Calculated properties

r2SCAN meta-GGA predicts that ZrMoSi in Pnma (-1% biaxial strain in the (100) plane) has a longest distance from Zr to its first shell of neighbours of 3.064 Å and a strain normal to the (100) plane of 0.823 %.